Computed values

r²SCAN predicts that tetragonal Cs2NiH4 [I4/mmm] has a magnetic moment of 0.00 μB per atom. r2SCAN+rVV10 gives monoclinic La3CBr5 [C2/c] a density of 5.11 g/cm^3, a formation energy ΔE_cp relative to the most competing phases of -6 meV per atom and a cohesive energy (E_coh) of 4.99 eV per atom.